DFT results

compound  space group  theory  remark  energy relative to the composition-weighted average of In2Sc3N5 and In2Sc3P5 in their C2/m forms [meV/atom]
In2Sc3P4N  Cm, #8  SOGGA  doubtful: it includes the strain energy of another functional's geometry  85.28
In2Sc3P3N2  C2/m, #12  r2SCAN  doubtful: the cell and its end members may not have kept one structure  184.0